Calculated properties

Q: What does CCSD(T)//ωB97X-D3(BJ) give for gaseous TeMeBr (name: bromo(methyl)tellurium) (remark: not checked against measurements)?
A: The VIE is 8.26 eV, the IE_ad is 8.24 eV, the electron affinity at the fixed neutral geometry is 0.50 eV, the adiabatic electron affinity E_ea is 1.58 eV and the vertical photodetachment energy of the anion is 2.38 eV.

Q: What does ωB97M-V//ωB97X-D3(BJ) give for gaseous Mo(C2H4) (name: (ethylene)molybdenum) (remark: not checked against measurements)?
A: The VIE is 6.78 eV and the IE_ad is 6.26 eV.

Task: estimate the ωB97M-V//ωB97X-D3(BJ) result for gaseous HOI (name: hypoiodous acid) (remark: not checked against measurements).
Answer: VIE 9.75 eV, IE_ad 9.66 eV, electron affinity at the fixed neutral geometry 0.56 eV and adiabatic electron affinity E_ea 1.61 eV

Task: estimate the ωB97M-V//ωB97X-D3(BJ) result for gaseous Hf(CF3)Cl3 (name: trichloro(trifluoromethyl)hafnium) (remark: not checked against measurements).
Answer: VIE 11.37 eV, adiabatic ionisation energy to the rearranged cation 9.82 eV, electron affinity at the fixed neutral geometry 1.13 eV, adiabatic electron affinity E_ea 1.60 eV and vertical photodetachment energy of the anion 2.51 eV

Task: estimate the B2GP-PLYP-D3(BJ)//ωB97X-D3(BJ) result for gaseous FeI2(CO)3 (name: tricarbonyldiiodoiron) (remark: not checked against measurements; a ground state's spin is unsure; spin-contaminated).
Answer: VIE 8.44 eV

Q: What does r²SCAN-D4//ωB97X-D3(BJ) give for gaseous BMe2Br (name: bromodimethylborane) (remark: this method's mean absolute error is over its lab check's limit)?
A: The VIE is 9.94 eV.

Q: What does ωB97M-V//ωB97X-D3(BJ) give for gaseous Zr(OtBu)3 (name: tris(tert-butoxo)zirconium) (remark: not checked against measurements)?
A: The VIE is 5.80 eV, the IE_ad is 5.55 eV, the electron affinity at the fixed neutral geometry is 0.23 eV, the adiabatic electron affinity E_ea is 0.33 eV and the vertical photodetachment energy of the anion is 0.34 eV.

Task: estimate the ωB97M-V//ωB97X-D3(BJ) result for gaseous TiCl3(OCH2CF3) (name: trichloro(2,2,2-trifluoroethoxo)titanium) (remark: not checked against measurements).
Answer: VIE 11.48 eV, adiabatic ionisation energy to the rearranged cation 10.69 eV, electron affinity at the fixed neutral geometry 1.99 eV, adiabatic electron affinity E_ea 2.84 eV and vertical photodetachment energy of the anion 3.47 eV

Task: estimate the B2GP-PLYP-D3(BJ)//ωB97X-D3(BJ) result for gaseous AlCl3(PMe3) (name: trichloro(trimethylphosphine)aluminium) (remark: not checked against measurements).
Answer: VIE 10.00 eV and IE_ad 9.11 eV

Task: estimate the ωB97M-V//ωB97X-D3(BJ) result for gaseous Si2HCl5 (name: pentachlorodisilane).
Answer: VIE 10.47 eV, IE_ad 9.70 eV and adiabatic electron affinity E_ea 1.05 eV

Task: estimate the ωB97M-V//ωB97X-D3(BJ) result for gaseous PbBr3 (name: lead tribromide) (remark: not checked against measurements).
Answer: VIE 9.45 eV, adiabatic ionisation energy to the rearranged cation 8.37 eV, electron affinity at the fixed neutral geometry 4.04 eV, adiabatic electron affinity E_ea 4.59 eV and vertical photodetachment energy of the anion 4.83 eV

Q: What does ωB97M-V//ωB97X-D3(BJ) give for gaseous Ti(NEt2)2 (name: bis(diethylamido)titanium) (remark: not checked against measurements)?
A: The VIE is 5.64 eV, the adiabatic ionisation energy to the rearranged cation is 5.14 eV, the adiabatic electron affinity E_ea is 0.34 eV and the vertical photodetachment energy of the anion is 0.35 eV.

Task: estimate the ωB97M-V//ωB97X-D3(BJ) result for gaseous GeCp2 (name: bis(cyclopentadienyl)germanium) (remark: not checked against measurements).
Answer: VIE 8.00 eV, AIE (cation is a loosely bound fragment complex) 7.20 eV, EA_ad (rearranged anion structure) 0.13 eV and vertical photodetachment energy of the anion in its rearranged form 1.30 eV

Q: What does B2GP-PLYP-D3(BJ)//ωB97X-D3(BJ) give for gaseous Ni(C2H4)(CO)3 (name: tricarbonyl(ethylene)nickel) (remark: not checked against measurements; the double hybrid and the other functionals disagree)?
A: The VIE is 9.77 eV and the IE_ad is 9.51 eV.

Task: estimate the CCSD(T)//ωB97X-D3(BJ) result for gaseous (SiMeCl2)2 (name: 1,1,2,2-tetrachloro-1,2-dimethyldisilane).
Answer: VIE 9.96 eV, IE_ad 9.16 eV and adiabatic electron affinity E_ea 0.52 eV

Task: estimate the PBE0-D3(BJ)//ωB97X-D3(BJ) result for gaseous SiClI3 (name: chlorotriiodosilane).
Answer: VIE 9.16 eV

Q: What does r²SCAN-D4//ωB97X-D3(BJ) give for gaseous Si(OH)2(OMe) (name: dihydroxo(methoxo)silicon) (remark: not checked against measurements)?
A: The VIE is 7.98 eV, the IE_ad is 6.61 eV, the electron affinity at the fixed neutral geometry is 0.42 eV, the adiabatic electron affinity E_ea is 1.16 eV and the vertical photodetachment energy of the anion is 1.96 eV.

Task: estimate the CCSD(T)//ωB97X-D3(BJ) result for gaseous TiClBr (name: bromochlorotitanium).
Answer: VIE 8.40 eV

Task: estimate the B2GP-PLYP-D3(BJ)//ωB97X-D3(BJ) result for gaseous In(CH2SiMe3)Cl2 (name: dichloro(trimethylsilylmethyl)indium) (remark: not checked against measurements).
Answer: VIE 9.90 eV, IE_ad 9.16 eV, electron affinity at the fixed neutral geometry 0.20 eV, adiabatic electron affinity E_ea 1.69 eV and vertical photodetachment energy of the anion 2.63 eV

Task: estimate the B2GP-PLYP-D3(BJ)//ωB97X-D3(BJ) result for gaseous GaMe(iPr) (name: isopropyl(methyl)gallium) (remark: not checked against measurements).
Answer: VIE 6.71 eV, IE_ad 5.73 eV, electron affinity at the fixed neutral geometry 0.60 eV, adiabatic electron affinity E_ea 1.01 eV and vertical photodetachment energy of the anion 1.29 eV

Q: What does PBE0-D3(BJ)//ωB97X-D3(BJ) give for gaseous ZrCl3(NH2) (name: amidotrichlorozirconium) (remark: not checked against measurements)?
A: The VIE is 10.22 eV, the IE_ad is 9.63 eV, the electron affinity at the fixed neutral geometry is 0.56 eV, the adiabatic electron affinity E_ea is 1.02 eV and the vertical photodetachment energy of the anion is 1.61 eV.

Task: estimate the ωB97M-V//ωB97X-D3(BJ) result for gaseous MoF4 (name: molybdenum tetrafluoride) (remark: not checked against measurements).
Answer: VIE 10.12 eV, IE_ad 9.56 eV, electron affinity at the fixed neutral geometry 0.52 eV, adiabatic electron affinity E_ea 2.45 eV and vertical photodetachment energy of the anion 3.81 eV

Task: estimate the CCSD(T)//ωB97X-D3(BJ) result for gaseous AlPhCl2 (name: dichloro(phenyl)aluminium) (remark: not checked against measurements).
Answer: VIE 9.60 eV, IE_ad 9.26 eV, adiabatic electron affinity E_ea 0.97 eV and vertical photodetachment energy of the anion 2.07 eV

Q: What does CCSD(T)//ωB97X-D3(BJ) give for gaseous BH3(PH3) (name: trihydrido(phosphine)boron) (remark: not checked against measurements)?
A: The VIE is 11.26 eV and the IE_ad is 9.53 eV.